bare WC(0001), ending in W, ordered monolayer of the phosphonic acid C8H19O3P (R-PO(OH)2 → RPO3H* + ½ H2, R = octyl), 4.55 molecules per nm², 1 per cell by rev-vdW-DF2 (remark: this kind of calculation missed its lab check; such tilts were far too large) -> chain tilt angle from the surface normal 38 °